[PBEsol] Ba2MgP2 in Cmc21, (100) surface, 6.6 Å film: electron affinity = 3.04 eV
[OFR2] Y2InSn2 in P4/mbm, (100) surface plane, t_film = 15.4 Å: electron work function = 3.35 eV
[HSE06+D3(BJ)] Sb2Se2Te in R3m, S-on-Se substitution (6-fold site), site fraction 1/14: computed largest spacing between adjacent energy levels near the Fermi level = 0.613 eV, computed HOMO-LUMO gap = 0.613 eV
[PBEsol] IrPt3 in Pm-3m, (111) surface plane, t_film = 13.5 Å (remark: doubtful): density of states within about 0.2 eV of the Fermi energy = 1.692 states/eV per atom
[LDA] Cu4ZnAl in C2/m, (010) surface plane, t_film = 5.2 Å: electron work function = 4.41 eV
[HSE06] Cd4ZnS4Te in Cm (remark: doubtful): computed largest spacing between adjacent energy levels near the Fermi level = 0.555 eV
[PBEsol] Pd8In2Bi in P4/mmm: density of states within about 0.4 eV of the Fermi energy = 0.485 states/eV per atom
[PBEsol] BaCuGe3 in I4mm, (100) surface, 9.0 Å film (remark: doubtful): density of states within about 0.2 eV of the Fermi energy = 0.301 states/eV per atom
[PBEsol] TiVC in I-42d, (110) surface plane, t_film = 7.3 Å: surface energy = 3.21 J/m^2
[r2SCAN] TiVPt6 in P4/mmm, Ni-on-Pt substitution (next to 8 Pt and 4 V), site fraction 1/24 (remark: doubtful): lattice parameter a = 3.904 Å, c lattice constant = 7.784 Å, avg. dopant–NN distance (12 neighbors) = 2.726 Å, volume change per atom = -0.872 %
[r2SCAN+rVV10] In3Ga2P4As in I-4m2, Zn-on-In substitution (next to 2 As and 2 P), site fraction 1/9: computed largest spacing between adjacent energy levels near the Fermi level = 1.105 eV, computed HOMO-LUMO gap = 0.000 eV
[HSE06] rhombohedral sodium niobate in R3c, Hg-on-Na substitution, site fraction 1/8: computed largest spacing between adjacent energy levels near the Fermi level = 2.638 eV, computed HOMO-LUMO gap = 1.190 eV, net spin magnetic moment per cell = 1 μ_B, maximum site-projected spin moment = 0.280 μ_B [experiment: undoped NaNbO3 (Pbcm): band gap = 3.4 eV (photoconductivity)]
[HISS] W6Ag in R-3: computed E_gap = 0.00 eV
[PBEsol] Zn2Sn2AsP2Sb in P1: volume = 24.9 Å³/atom
[r2SCAN] CsMnCl3 in Pm-3m: maximum site-projected spin moment = 4.535 μ_B
[HSE06] WTe2 in P-6m2, sheet, 1 layer: VBM depth below vacuum = 4.96 eV